Computed values

MgPb₃Se₄ in No. 221; GGA-PBEsol; formation energy -0.64 eV per atom